zero-bias (short-circuit) capacitor with Ru(0001) contacts on both faces of a P42/nmc HfO2(100) layer, 8 cation planes thick, clamped to the polar phase's lattice, pseudocubic indices, fourfold axis in the plane along the polar phase's long axis, hcp Ru strained to fit the film, abrupt single-domain model; HSE06 band edges on the r²SCAN+rVV10 line-up (remark: this method missed its lab check; the electrode is strained by up to 6.4%; the film's middle turned polar); conduction band offset from the electrode Fermi level, mean of both interfaces 2.69 eV; hole Schottky barrier φ_p (top and bottom interface average) 3.35 eV
WZ Al0.86B0.14N(0001) between (0001)-oriented ruthenium plates with no voltage across them, 8 cation planes thick, ordered alloy with zigzag chains of the rarer cation, hcp Ru strained to fit the film, single domain; r²SCAN+rVV10 (remark: the same calculation in HSE06 missed its lab check; an interface reacted); electron barrier Φ_e at the interface with negative bound polarization charge 2.92 eV; electron injection barrier at the electrode to which the polarization points 3.56 eV; p-type Schottky barrier with polarisation pointing away from the interface 2.26 eV; hole barrier height for polarization directed toward the interface 1.61 eV
a shorted capacitor of wurtzite AlN (0001) between Ti-ended TiN(111) electrodes, 8 cation planes thick, rock-salt TiN strained to fit the film, abrupt single-domain model, with 1 N added for each outermost cation at its top interface, polarized toward the top interface; HSE06 band edges on the r²SCAN+rVV10 line-up (remark: this method missed its lab check); electron barrier Φ_e at the interface with negative bound polarization charge 2.28 eV; electron injection barrier at the electrode to which the polarization points 3.19 eV; p-type Schottky barrier with polarisation pointing away from the interface 3.41 eV; hole barrier height for polarization directed toward the interface 2.50 eV
a shorted capacitor of wurtzite Al0.67Sc0.33N (0001) between Mo(110) electrodes, 8 cation planes thick, ordered alloy with zigzag chains of the rarer cation, bcc Mo strained to fit the film, single domain, with Si in place of all the outermost cations at its top interface, polarized toward the top interface; r²SCAN+rVV10 (remark: the same calculation in HSE06 missed its lab check); electron barrier Φ_e at the interface with negative bound polarization charge 1.03 eV; electron injection barrier at the electrode to which the polarization points 2.05 eV; p-type Schottky barrier with polarisation pointing away from the interface 2.35 eV; hole barrier height for polarization directed toward the interface 1.33 eV
w-AlN(0001) capacitor (Al(111) electrodes, shorted, V = 0), 12 cation planes thick, fcc Al strained to fit the film, abrupt single-domain model; TASK on r²SCAN+rVV10 geometries (remark: the same calculation in HSE06 missed its lab check; an electrode reconstructed); electron barrier Φ_e at the interface with negative bound polarization charge 2.96 eV; electron injection barrier at the electrode to which the polarization points 3.13 eV; p-type Schottky barrier with polarisation pointing away from the interface 3.05 eV; hole barrier height for polarization directed toward the interface 2.88 eV
short-circuited TiN(111)/Hf0.5Zr0.5O2(001)/TiN(111) capacitor with a polar Pca2_1 film and Ti-terminated electrodes, 8 cation planes thick, ordered alloy, rock-salt TiN strained to fit the film, abrupt single-domain model, polarization counted from cubic fluorite, with La in place of all the outermost cations and 1/2 O removed for each outermost cation at its top interface, polarized toward the top interface; PBEsol with a finer k-mesh on r²SCAN+rVV10 geometries (remark: the same calculation in HSE06 missed its lab check; sensitive to spin); electron barrier Φ_e at the interface with negative bound polarization charge 0.74 eV; electron injection barrier at the electrode to which the polarization points 0.85 eV; p-type Schottky barrier with polarisation pointing away from the interface 3.30 eV; hole barrier height for polarization directed toward the interface 3.18 eV
short-circuited ZrB2(0001)/Hf0.5Zr0.5O2(001)/ZrB2(0001) capacitor with a polar Pca2_1 film and Zr-terminated electrodes, 8 cation planes thick, ordered alloy, AlB2-type ZrB2 strained to fit the film, abrupt single-domain model, polarization counted from cubic fluorite; LDA on r²SCAN+rVV10 geometries (remark: the same calculation in HSE06 missed its lab check; the film became distorted at an interface); electron barrier Φ_e at the interface with negative bound polarization charge 0.84 eV; electron injection barrier at the electrode to which the polarization points 0.24 eV
shorted capacitor of polar (Pca21) Hf0.5Zr0.5O2 (001) on Ti-ended TiN(111) and under Nb-ended NbN(111), 8 cation planes thick, ordered alloy, rock-salt TiN and rock-salt NbN strained to fit the film, abrupt single-domain model, polarization counted from cubic fluorite, polarized away from the top interface; PBEsol on r²SCAN+rVV10 geometries (remark: the same calculation in HSE06 missed its lab check; an electrode reconstructed; the film became distorted at an interface); electron barrier Φ_e at the interface with negative bound polarization charge 0.83 eV; electron injection barrier at the electrode to which the polarization points 0.33 eV; p-type Schottky barrier with polarisation pointing away from the interface 3.18 eV; hole barrier height for polarization directed toward the interface 3.69 eV
short-circuited W(110)/Hf0.5Zr0.5O2(001)/W(110) capacitor with a polar Pca2_1 film, 8 cation planes thick, ordered alloy, bcc W strained to fit the film, abrupt single-domain model, polarization counted from cubic fluorite, with Nb in place of the metal of the electrode's first plane at its top interface, polarized toward the top interface; RPBE on r²SCAN+rVV10 geometries (remark: the same calculation in HSE06 missed its lab check); electron barrier Φ_e at the interface with negative bound polarization charge 1.27 eV; electron injection barrier at the electrode to which the polarization points 1.06 eV; p-type Schottky barrier with polarisation pointing away from the interface 2.89 eV; hole barrier height for polarization directed toward the interface 3.11 eV